Crystal & Symmetry & Case & experiment & Theory & Remark & Result \\
\hline
orthorhombic perovskite TbFeO₃(001) surface & - & terminated by 2 O over O & - & r2SCAN+U & 4f moments left out & sphere-integrated magnetisation of the outermost iron atoms 3.79 μ_B \\
Al₅As₃S₃ & Pmm2 & C atom occupying an As lattice site, Wyckoff position 1c at (0.5, 0, 0.26), growth conditions giving the defect its lowest formation energy & - & r2SCAN with HSE06 band edges & - & E_form (E_F at midgap) 1.11 eV \\
Li₄Ta₃NbO₁₂ & R3 & vacant O site, 9b position, fractional coordinates 0.05, 0.34, 0.61 & - & r2SCAN with HSE06 band edges & further charges may be stable & (2+/+) defect level above the top of the valence band 4.04 eV; (2+/+) defect level below the bottom of the conduction band 1.14 eV; (+/0) defect level above the top of the valence band 4.42 eV; (+/0) defect level below the bottom of the conduction band 0.76 eV \\
57R-SiC(011̄2) surface & R3m & terminated by SiC (out of Si₄C₄) over half a plane of Si₄C₄, half a plane of Si₄C₄, Si₂C₂ (out of Si₃C₃), Si₄C₃ (out of Si₄C₄) and Si₄C₄, from the bulk band edges & SiC (4H, P63mc): electron affinity 3.2 eV & r2SCAN & - & electron affinity χ 3.75 eV \\
orthorhombic W₂C & - & single chromium impurity atom & - & r2SCAN & it replaces W; with a chemical potential of 0.0 eV for the replaced atom & heat of solution with respect to the pure elemental solute 0.02 eV \\
Ti₀.₂₅Sn₀.₇₅S₂ & Fd3̄m & disordered solid solution & - & HSE06 & - & calculated electronic band gap 1.48 eV \\
GaN & - & diffusion of interstitial Sn, charge state +4 & - & RPA+ on HSE06's orbitals & In r2SCAN a form with the displaced host atom further from the guest, or the host further rearranged, lies up to 0.5 eV below the lowest compact form; this method missed its lab check & migration energy within the (0 0 1) plane 2.10 eV \\
Nb₂Ir₂InSb(101) surface & I4̄2d & terminated by NbSb over Ir, from the bulk band edges & - & HSE06 & - & electron affinity χ 3.49 eV \\
In2O3 & - & O migration by the vacancy mechanism, bixbyite, charge +2 & - & RPA+ on r2SCAN's orbitals & not checked against measurements & barrier height for a single migration step of 2.83 Å (second-shortest distance) 1.21 eV \\
cristobalite-type BAsO₄ & - & C atom occupying an O lattice site & - & HSE06 & further charges may be stable & (4+/2+) defect level above the top of the valence band 1.30 eV; (4+/2+) defect level below the bottom of the conduction band 5.56 eV; (2+/0) defect level above the top of the valence band 2.55 eV; (2+/0) defect level below the bottom of the conduction band 4.31 eV; (0/2-) defect level above the top of the valence band 4.95 eV; (0/2-) defect level below the bottom of the conduction band 1.91 eV \\
MgF₂(010) surface & Pbcn & terminated by 2 F over Mg, from the bulk band edges & - & r2SCAN & - & electron affinity χ 1.09 eV \\
tetragonal rutile SnO₂ & - & vacant O site complexed with a Ga atom occupying a Sn lattice site & - & PBE0 & - & complex binding energy (Ga_{Sn}⁰ + Va_{O}²⁺ → (Ga_{Sn}–Va_{O})²⁺, energy cost of separating the pair) 0.91 eV; complex binding energy (Ga_{Sn}⁻ + Va_{O}²⁺ → (Ga_{Sn}–Va_{O})⁺, energy cost of separating the pair) 1.50 eV \\
monoclinic ZrO₂ & - & H in an interstitial position complexed with a F atom occupying an O lattice site & - & r2SCAN & - & (2+/0) defect level above the top of the valence band 2.99 eV \\
SrC & C2/m & - & - & r2SCAN+rVV10 & - & monolayer thickness between outermost atomic centers 3.24 Å; centre-to-centre layer separation in the crystal 7.23 Å; shortest distance between atoms in adjacent layers 4.46 Å \\
Cd₀.₃₆₇Mg₀.₆₃₃CN₂ & R3̄m & disordered solid solution & - & HSE06 & - & calculated E_g (with SOC) 4.21 eV \\
In₆MoO₁₂ & R3̄ & vacant Mo site & - & r2SCAN with HSE06 band edges & - & no. of unpaired electrons for defect charge -6 0.00 \\